First-principles data

compound & system & functional & remark & result \\
\hline
O interstitial near the Al$_{2}$O$_{3}$/GaN(0001) interface & 3.8 Å into the amorphous Al2O3 from interface 1, the Ga face, (0001), of GaN against Al2O3, bonded to 2 Al + 1 Ga at charge 0, bonded to 2 Al + 1 Ga at charge -2, Fermi level at the VBM of GaN, against O2 molecules & r²SCAN & one site in one model; includes a wider rearrangement of the stack; the defect moves or rebonds away from this site; not checked against measurements & defect formation energy in charge state -2 1.20 eV \\
Hf-on-Ga substitutional defect near the amorphous HfO$_{2}$/amorphous InGa$_{3}$Zn$_{2}$O$_{8}$ heterointerface & 1.4 Å into the amorphous InGa3Zn2O8 from interface 1, at a site bonded to 5 O, Fermi level at the VBM of amorphous InGa3Zn2O8, against hcp Hf and α-Ga & HSE06 & one site in one model; includes a wider rearrangement of the stack; not converged with the cell's size; a hybrid's energy for a metal is a doubtful reference; not checked against measurements & defect formation energy in charge state +1 -8.42 eV \\
interstitial O near the interface of amorphous Al2O3 on amorphous InGaZn4O7 & 6.4 Å into the amorphous InGaZn4O7 from interface 2, bonded to 3 In at charge 0, bonded to 3 In at charge -2, Fermi level at the VBM of amorphous InGaZn4O7, against O2 molecules & r²SCAN & one site in one model; its depth differs with its charge; not checked against measurements & defect formation energy in charge state -1 1.75 eV \\
Rh(CO)$_{2}$ adsorbed on the Rh(111) surface precovered with 2.5 × 10^14 I atoms/cm² & cell cross-section 1.57 nm^2 & rev-vdW-DF2 & this method missed its lab check on clean surfaces; a ligand is bound by another atom than usual & formation energy referenced to solid Rh and gas-phase CH$_{4}$, H$_{2}$O and H$_{2}$ 2.53 eV \\
interstitial oxygen in amorphous indium gallium zinc oxide (In:Ga:Zn = 2:3:1) & where, in charge state 0, a peroxide bond joins an O bound to Ga (2.09 Å) and In (2.26, 2.42 Å) with an O bound to In (2.18, 2.28 Å), E$_{F}$ at the conduction band bottom, referenced to half the energy of O$_{2}$ & HSE06 (relaxed in HSE06) & a learned potential made the glass; not checked against measurements, and a related check on crystals missed; one site in one model; includes a lasting rearrangement of the glass & formation energy in charge state -2 -1.60 eV \\
atomic N adsorbed on Al/Cu-terminated θ-CuAl2(101) & - & optB88-vdW//rev-vdW-DF2 & the same calculation in rev-vdW-DF2 missed its lab check; the surface itself rearranges & E$_{f}$ (vs. NH$_{3}$(g), H$_{2}$(g)) -0.65 eV \\
CH$_{2}$C(CH)CH$_{2}$(ads) on NiAl(100) with Al termination & - & optB88-vdW//rev-vdW-DF2 & the same calculation in rev-vdW-DF2 missed its lab check & E$_{f}$ (vs. CH$_{4}$(g), H$_{2}$(g)) 1.98 eV \\
Si at the C site near the SiO$_{2}$/polar 4H-SiC interfaces, model no. 3 & 0.5 Å into the 4H-SiC from interface 2, the C face, (000-1), of 4H-SiC against SiO2, at a site bonded to 4 Si, Fermi level at the VBM of 4H-SiC, against Si and graphite & r²SCAN & one site in one model; not converged with the cell's size; not checked against measurements & defect formation energy in charge state +2 3.84 eV \\
CH$_{3}$N(CH)CH$_{2}$CH$_{2}$N(CH$_{3}$)CH$_{3}$(ads) on Ni$_{2}$Al$_{3}$(10-11) with Al termination & - & RPBE//rev-vdW-DF2 & the same calculation in rev-vdW-DF2 missed its lab check & formation energy (gas-phase references: CH$_{4}$, NH$_{3}$, H$_{2}$) 7.39 eV \\
single H trapped at an O vacancy in amorphous In–W–O with an In:W cation ratio of 5:1 & mean over sites, Fermi level at the conduction band minimum, against ½O$_{2}$ and ½H$_{2}$ & HSE06 & a learned potential made the glass; not checked against measurements; single trapped electrons weren't searched, and may be lower in hybrids; some of its traps are shallow in r2SCAN, and may ionise in a larger cell & formation energy in charge state -1 4.03 eV \\
Ru(cyclo[C(CH2CH2)CHCHCHCHCH]) adsorbed on Ru(10-15) precovered with 13.3 O per nm² & 1.35 nm² cell & optB88-vdW//rev-vdW-DF2 & the same calculation in rev-vdW-DF2 missed its lab check on clean surfaces; the layer rearranges into a higher form than its reference, and a lower one may exist; the search may have missed a lower arrangement of the layer & formation energy referenced to solid Ru and gas-phase CH$_{4}$ and H$_{2}$ 7.27 eV; ΔE$_{ads}$ relative to the clean surface (positive = weaker adsorption) 1.97 eV \\
adsorbed SiH$_{2}$Cl on Si-terminated Mo$_{3}$Si(110) carrying 7.4 pre-adsorbed Br per nm² & cell cross-section 1.35 nm^2 & optB88-vdW//rev-vdW-DF2 & the same calculation in rev-vdW-DF2 missed its lab check on clean surfaces & formation energy (gas-phase references: SiH$_{4}$, HCl, H$_{2}$) -0.37 eV; ΔE$_{ads}$ relative to the clean surface (positive = weaker adsorption) 1.56 eV \\
interstitial H near the interface of Al2O3 on In-terminated InP(001) & 6.1 Å into the InP from interface 2, the lower cation-terminated (001) face of InP against Al2O3, bonded to 1 P at charge +1, bonded to 1 In at charge -1, Fermi level at the VBM of InP, against H2 molecules & HISS & one site in one model; its depth differs with its charge; not checked against measurements & defect formation energy in charge state -1 2.96 eV \\
interstitial chlorine in amorphous indium gallium zinc oxide (In:Ga:Zn = 1:2:1) & at a site hosting a chloride anion at q = -1, Cl coordinated to two In (2.56 Å, 2.68 Å), E$_{F}$ = E$_{C}$, ½Cl$_{2}$ reference & r²SCAN & a learned potential made the glass; not checked against measurements; one site in one model & formation energy in charge state -1 -1.52 eV \\
CCHCHCHCC_ads on iridium (100) & - & RPBE//rev-vdW-DF2 & the same calculation in rev-vdW-DF2 missed its lab check & E$_{f}$ (vs. CH$_{4}$(g), H$_{2}$(g)) 7.62 eV \\
interstitial O near the interfaces of the Hf$_{0.5}$Zr$_{0.5}$O$_{2}$/SiO$_{2}$/Si(001) structure & 0.7 Å into the amorphous SiO2 from interface 2, the first interface of SiO2 with Hf0.5Zr0.5O2, bonded to 1 Hf + 2 Zr at charge 0, bonded to 1 Hf + 2 Si at charge -2, Fermi level at the VBM of Si, against O2 molecules & HISS & one site in one model; the defect moves or rebonds away from this site; not checked against measurements & defect formation energy in charge state 0 1.28 eV \\